Calculated properties

Within DFT (r2SCAN), SnPtHo (#189) is found to have a density ρ of 12.41 g/cc, a formation energy with respect to competing phases of -154 meV/atom and a total density of states (TDOS) at EF of 0.28 per eV per atom.

SiHS (#14) was studied in DFT (r2SCAN), where its density ρ equals 1.78 g/cc, its formation energy with respect to competing phases equals 28 meV/atom and its cohesive energy (E_coh) equals 3.69 eV per atom.

Within r2SCAN+U, Na4FeO2Cl3 (P2/m) is found to have a density ρ of 2.22 g/cc and a formation energy with respect to competing phases of 157 meV/atom.

When FeF3 (hexagonal) is measured, the density is 3.52 g/cm³. Within PBE+U, FeF3 (#155) is found to have a density ρ of 3.06 g/cc.

K2UO4 (I4/mmm) was studied in DFT-PBE, where its density ρ equals 4.94 g/cc, its formation energy with respect to competing phases equals -64 meV/atom and its cohesive energy (E_coh) equals 5.58 eV per atom.

FeBa2SbO6 (#65) was studied in r2SCAN+U, where its density ρ equals 6.78 g/cc and its formation energy with respect to competing phases equals 24 meV/atom.

Within r2SCAN+rVV10, Rb2Te2 (#139) is found to have a density ρ of 4.46 g/cc, a formation energy with respect to competing phases of 46 meV/atom and a cohesive energy (E_coh) of 2.65 eV per atom.

Ni2Mn (#139) was studied in r2SCAN+rVV10, where its density ρ equals 8.53 g/cc, its cohesive energy (E_coh) equals 4.55 eV per atom and its total density of states (TDOS) at EF equals 0.833 per eV per atom.